Calculated properties

LAK on r²SCAN geometries gives B-substituted SiGe (F-43m, 1.56% B occupancy on the Ge site, 3.7×10²⁰ cm⁻³) (ordered alloy, neutral dopants in a periodic supercell, undoped r2SCAN lattice parameters, without SOC) (remark: not checked against measurements) a ΔEV on doping (host-core aligned) of 0.036 eV, a band-unfolding weight of the VBM state of 99 %, a percentage contribution of boron to the valence band maximum (VBM) of 0.9 %, a ΔEC on doping (host-core aligned) of 0.026 eV, a Bloch character retained by the conduction band edge of 99 % and a B contribution to the conduction band minimum of 0.2 %.
RPA+rSE@PBEsol//r²SCAN+rVV10 gives RuCp2 adsorbed on hydroxylated monoclinic HfO2(001), with 7.6 bridging OH per nm² (intact molecule, surface coverage 0.95 nm^-2) (remark: not checked against measurements) an E_slab+ads − E_slab − E_ads,free of -0.71 eV.
transition-state theory on rev-vdW-DF2//r²SCAN+rVV10 predicts that the reaction H* + H* → H2(g) (recombinative desorption) at the two atoms of one dimer (Ge-H and Ge-H) on otherwise clean Si0.75Ge0.25(001)-(2×1) coherently strained to Si (−1.0% strain) (surface cell area 2.36 nm²) (remark: r2SCAN+rVV10 missed its lab check on barriers; a higher saddle may lie on the way; one random arrangement of the alloy; other bonds change too; the surface rearranged as it relaxed) has a log10 of the rate constant in s⁻¹ at 400 °C of 1.1, a log10 of the rate constant in s⁻¹ at 600 °C of 4.0, a log10 of the rate constant in s⁻¹ at 800 °C of 5.8 and a log10 of the rate constant in s⁻¹ at 1000 °C of 7.0.
r2SCAN meta-GGA predicts that the N_i–C_Si center in diamond cubic elemental silicon (Fd-3m, cubic) (most stable geometry for each charge state) has a relaxation volume for q = +1, EF at the VBM of -18.1 Å3, a V_rel (q = +1, EF = CBM) of -20.9 Å3, a minimum dE_f/dε over defect orientations for biaxial tensile strain in the (001) plane, q = +1, EF at the VBM of 46 meV/%, a (dE_f/dε_∥)_max over orientations, (001) biaxial strain, tension positive, q = +1, EF = E_VBM of 323 meV/%, a strain derivative of the defect formation energy for uniaxial stress along [110] (tensile strain positive), charge state +1, EF at the VBM, minimum over defect orientations of 9 meV/% and a formation energy change per unit tensile strain under [110] uniaxial stress, highest value over orientations, q = +1, EF at the valence band maximum of 219 meV/%.
rev-vdW-DF2 gives MoI* → Mo* + I* on O-precovered Mo(110) (8.0 O/nm²) (1.12 nm² surface supercell) (remark: the barrier may be too high, as the path starts above the reactants' lowest state; the layer rearranges into a higher form than its reference, and a lower one may exist) a Mo-I separation at the saddle point for the dissociating bond of 3.91 Å, an abs(ν_imag) at the TS, rigid slab of 33 cm-1, a net Bader charge on the adsorbate in the activated complex of -0.30 e and a ZPE correction to Ea,fwd of -0.01 eV.
ωB97M-V/SMD//B3LYP-D4 with 12 explicit outer waters plus a DLPNO-CCSD(T) correction found without them gives the aqueous equilibrium [TeO(OH)5]⁻ + C2H5NO2 ⇌ [TeO(C2H4NO2)(OH)4]⁻ + H2O (ligand, in any protonation state: glycinate) (remark: not checked against measurements, and ωB97M-V/SMD's mean absolute error on binding constants is 1.8 log units) a common logarithm of the reaction equilibrium constant at 25 °C of -5.3.
a collision-limit estimate on ωB97M-V//PBE0-D3(BJ) gives the gas-phase reaction Ga(iPrCp) → Ga + iPrCp (remark: not checked against measurements) an upper bound on log10(k∞/s⁻¹) at 200 °C of -20.5, an upper bound on log10(k∞/s⁻¹) at 300 °C of -13.9 and an upper bound on log10(k∞/s⁻¹) at 400 °C of -9.3.
rev-vdW-DF2 predicts that c-CH2CH2CH2CH2CH2 on TiN(100) with mixed N/Ti termination has a maximum C-C bond length within the adsorbate of 1.55 Å.